Computed values

## Co impurity at the Σ17 (410)/[001] symmetric tilt boundary of fcc Cu, solute coverage of 1.26 nm⁻²
GGA-PBEsol results
remark: the same calculation in r2SCAN missed its lab check; the functionals disagree on the sign
impurity segregation energy at its preferred segregation site, relative to its preferred site in bulk copper (negative if bound): 0.19 eV